Calculated properties

* Al3Ni2 (P-3m1, #164), vacancy-mediated Cd diffusion, replacing aluminum, with an aluminum-site vacancy as its partner: r2SCAN Bader atomic charge of cadmium in the transition-state configuration -0.18 e, local magnetic moment on Cd in the transition state 0 μ_B, relaxation volume ΔV_rel at the transition state 3.7 Å3, closest Cd-Ni contact in the saddle-point configuration 2.51 angstrom, closest Cd-Al contact in the saddle-point configuration 2.73 angstrom